Computed values

Q: What does GGA-PBE give for a neutral Te vacancy in a sheet of HfSeTe (under +2% of biaxial strain in its plane, 36-atom cell, from the pure elements) (remark: doubtful: it includes the strain energy of another functional's geometry)?
A: The formation energy is 2.10 eV.

Task: estimate the GGA-PBEsol result for a neutral Te-on-Se antisite in a sheet of Bi2 Se1 Te2 (in-plane strain ε_xx = ε_yy = -1%, 35 atoms per cell, elemental reference states).
Answer: formation energy 0.50 eV

Task: estimate the GGA-PBEsol result for neutral interstitial Al in chalcopyrite copper aluminum diselenide (32-atom simulation cell, with respect to the elemental phases).
Answer: formation energy 2.81 eV

Task: estimate the LDA result for a neutral Pb-on-S antisite (5-fold site) in Pb1 S2 Sn1 (space group Amm2) (24-atom simulation cell, with respect to the elemental phases) (remark: doubtful: it includes the strain energy of another functional's geometry).
Answer: formation energy 2.34 eV

Task: estimate the LDA result for a neutral Bi vacancy (site 1 of 2) in Bi2 Ge1 Sb2 Te7 (space group P3m1) (48-atom simulation cell, with respect to the elemental phases) (remark: doubtful: it includes the strain energy of another functional's geometry).
Answer: formation energy 2.91 eV

Q: What does GGA-PBEsol give for a neutral Zr-on-Sn antisite in Zr6AlSn (space group Pm-3) (32-atom cell, from the pure elements) (remark: doubtful)?
A: The formation energy is 1.55 eV.

Task: estimate the GGA-PBE result for a neutral Al-on-In antisite (site 3 of 5) in In5AlP2As4 (space group Pm) (24-atom cell, from the pure elements) (remark: doubtful).
Answer: formation energy -0.52 eV

Task: estimate the RPBE result for a neutral Nb vacancy (site 1 of 2) in ordered Ta0.25Nb0.75C (space group P-6m2) (32-atom simulation cell, with respect to the elemental phases) (remark: doubtful: it includes the strain energy of another functional's geometry).
Answer: formation energy 4.40 eV